Simulation summary

## cubic Al$_{12}$Cr(0 0 1) in Im$\bar{3}$, film 7.5 angstroms in thickness
DFT-LDA results
net magnetic moment: 0.06 μB per atom

## monoclinic VZr$_{2}$Hf$_{2}$Se$_{10}$ in C2/m
r2SCAN+D3(BJ) results
net magnetic moment: 0.08 μB per atom

## CaIrO3, (001) film, about 10 Å thick, with Se for the outermost O
HSE06 hybrid DFT results
net magnetic moment: 0.10 μB per atom

## orthorhombic MoTa$_{2}$ZrS$_{8}$ in Pmm2
optB86b-vdW results
remark: doubtful: a missing or small moment may come from starting with too little spin, or none
net magnetic moment: 0.00 μB per atom

## tetragonal Co$_{2}$B in I4/mcm
vdW-DF results
net magnetic moment: 0.63 μB per atom
expt.: saturation moment per atom = 0.507 μB (Al2Cu type, bulk magnetic measurements)

## hexagonal NiCo$_{3}$ in P$\bar{6}$m2
HSE06 hybrid DFT results
remark: doubtful: the run may have ended in a false, metastable or unconverged electronic or spin state
net magnetic moment: 1.54 μB per atom

## orthorhombic Pt$_{3}$Ni$_{2}$Pd$_{4}$ in Fmm2
DFT-LDA results
net magnetic moment: 0.32 μB per atom

## tetragonal AlAu$_{2}$Ti(1 1 0) in P4/mmm, film 6.5 angstroms in thickness
PBEsol+SOC results
net magnetic moment: 0.26 μB per atom

## rhombohedral Ni$_{2}$Co$_{2}$Fe(10$\bar{1}$1) in R$\bar{3}$m, film 8.5 angstroms in thickness
r2SCAN meta-GGA results
net magnetic moment: 1.62 μB per atom

## monoclinic AlCrSe$_{3}$ in P2$_{1}$/m, 2D slab, 1L
TASK results
net magnetic moment: 0.60 μB per atom

## Cs2TlVF6, (110) film, about 13 Å thick
DFT (PBEsol) results
net magnetic moment: 0.20 μB per atom

## rhombohedral SnCoF$_{6}$(10$\bar{1}$0) in R$\bar{3}$, film 6.0 angstroms in thickness
WC results
net magnetic moment: 0.38 μB per atom

## Fe6Ga2Al in C2/m, (100) surface, 7.9 Å film
HSE06 hybrid DFT results
remark: doubtful: the cells may differ in a second way, such as a distortion that only some of them made, so their differences needn't come from the stated change
net magnetic moment: 1.85 μB per atom

## monoclinic Ni$_{3}$Pt$_{5}$Co$_{2}$(1 0 0) in C2/m, film 8.1 angstroms in thickness
DFT (PBEsol) results
net magnetic moment: 0.80 μB per atom

## Rb2FeH4 in I4/mmm
DFT-LDA results
net magnetic moment: 0.29 μB per atom

## orthorhombic CrZrHf$_{2}$N$_{4}$ in Pmmm
HSE06 hybrid DFT results
net magnetic moment: 0.38 μB per atom

## Mn2Si3Ge in Amm2
HSE12s results
net magnetic moment: 0.74 μB per atom

## orthorhombic SnFeAg$_{2}$SeS$_{3}$ in Pmn2$_{1}$
DFT (PBEsol) results
remark: not the ground state
net magnetic moment: 0.50 μB per atom

## GdOCl in P4/nmm, (100) surface, 9.7 Å film
DFT-LDA results
net magnetic moment: 2.33 μB per atom

## Ni$_{2}$PdFe$_{2}$Mn, (110) thin film, approximately 7 Å thick, indexed in the ordered unit cell, with V on the outermost Mn sites
r2SCAN meta-GGA results
net magnetic moment: 1.81 μB per atom

## CoPdNi2 in P-6m2, (11-20) surface, 3.8 Å film
DFT (PBEsol) results
net magnetic moment: 0.93 μB per atom

## ThCr2Si2-type Fe$_{2}$NpGe$_{2}$(1 0 0), film 4.0 angstroms in thickness
PBEsol+SOC results
remark: doubtful
net magnetic moment: 0.08 μB per atom

## trigonal Co$_{3}$RhIr$_{2}$(11$\bar{2}$0) in P3m1, film 7.9 angstroms in thickness
vdW-DF-C09 results
net magnetic moment: 0.85 μB per atom

## tetragonal IrCr$_{5}$ in P4/mmm
optB88-vdW results
net magnetic moment: 0.17 μB per atom

## tetragonal Cu$_{2}$NiRh in I$\bar{4}$m2
DFT (PBEsol) results
net magnetic moment: 0.27 μB per atom

## Co6Al5Ge in Cmmm, (010) surface, 6.0 Å film
r2SCAN meta-GGA results
net magnetic moment: 0.29 μB per atom

## monoclinic V$_{2}$Se$_{3}$(0 1 0) in Cm, film 20.6 angstroms in thickness
DFT (PBEsol) results
net magnetic moment: 0.09 μB per atom

## orthorhombic EuCl$_{2}$(0 1 0) in Pnma, film 6.6 angstroms in thickness
HSE03 results
net magnetic moment: 2.33 μB per atom

## HfMoSn$_2$Se$_8$ in C2/m
rev-vdW-DF2 results
net magnetic moment: 0.05 μB per atom

## Cu$_{8}$Sb, (110) thin film, thickness ~11 Å, Mn replacing the outermost Cu atoms
DFT-LDA results
net magnetic moment: 1.18 μB per atom

## CeTiGe in P4/nmm, (100) surface, 4.0 Å film
HSE06 hybrid DFT results
net magnetic moment: 0.74 μB per atom

## NbMnIrAl in F-43m, (110) surface, 10.7 Å film
HISS results
net magnetic moment: 0.40 μB per atom